Crystal; Symmetry; Case; Method; Electronic density of states near the Fermi level (within about 0.2 eV) [states/eV per atom]; Maximum site-projected spin moment [Bohr magnetons]; Spin polarisation near the Fermi level [%]
TiVS3Se; P3m1; on the lattice of TiMoS3Se; LDA; 0.687; 0.001; -13.58